Simulation summary

At the r²SCAN on HSE06 geometries level, Au on Si's site in β-Si3N4 (space group P63/m) (charge +1, spin 1, about C1 symmetry, nucleus: Au with 4 N at 1.94 to 2.14 Å, part of the defect, 1.94 Å from the atom with the most spin) (remark: transition-metal guests' couplings missed their lab check; the orbital term is left out, and may be large) shows a ¹⁹⁷Au Fermi contact term a_iso of -70.8 MHz and a dipolar part T of the ¹⁹⁷Au hyperfine coupling (A∥ = a_iso + 2T) of 7.98 MHz. According to PBEsol on HSE06 geometries, Au in an interstitial position in c-Si (charge 0, spin 1/2, about Td symmetry, nucleus: Au with 10 Si at 2.49 to 2.79 Å, part of the defect and with the most spin) (remark: transition-metal guests' couplings missed their lab check; this charge is never the stable one; probably depends on the cell's size) has a ¹⁹⁷Au Fermi contact term a_iso of 682 MHz and a dipolar part T of the ¹⁹⁷Au hyperfine coupling (A∥ = a_iso + 2T) of 0.00 MHz.